{"formula": "gaseous TeEtCl", "case": "name: chloro(ethyl)tellurium", "xc": "binary-encounter-Bethe (BEB) theory on G0W0 levels//ωB97X-D3(BJ)", "remark": "not checked against measurements", "electron-impact TICS at 70 eV [Å²]": 15.1, "electron-impact TICS at 100 eV [Å²]": 14.1, "electron-impact TICS at 200 eV [Å²]": 10.6, "electron-impact TICS at 500 eV [Å²]": 5.98, "electron-impact TICS at 1000 eV [Å²]": 3.56}
{"formula": "gaseous PH2(hmds)", "case": "name: (bis(trimethylsilyl)amino)phosphine", "xc": "binary-encounter-Bethe (BEB) theory on Hartree-Fock orbitals with an ωB97M-V threshold", "remark": "not checked against measurements", "electron-impact TICS at 70 eV [Å²]": 29.3, "electron-impact TICS at 100 eV [Å²]": 28.2, "electron-impact TICS at 200 eV [Å²]": 21.9, "electron-impact TICS at 500 eV [Å²]": 12.6, "electron-impact TICS at 1000 eV [Å²]": 7.58}
{"formula": "gaseous PFBr", "case": "name: bromofluorophosphorus", "xc": "binary-encounter-Bethe (BEB) theory on G0W0 levels//ωB97X-D3(BJ)", "remark": "not checked against measurements", "electron-impact TICS at 70 eV [Å²]": 8.44, "electron-impact TICS at 100 eV [Å²]": 8.14, "electron-impact TICS at 200 eV [Å²]": 6.40, "electron-impact TICS at 500 eV [Å²]": 3.75, "electron-impact TICS at 1000 eV [Å²]": 2.27}
{"formula": "gaseous BEt", "case": "name: ethylboron", "xc": "binary-encounter-Bethe (BEB) theory on G0W0 levels//ωB97X-D3(BJ)", "remark": "not checked against measurements", "electron-impact TICS at 70 eV [Å²]": 8.15, "electron-impact TICS at 100 eV [Å²]": 7.80, "electron-impact TICS at 200 eV [Å²]": 6.03, "electron-impact TICS at 500 eV [Å²]": 3.46, "electron-impact TICS at 1000 eV [Å²]": 2.08}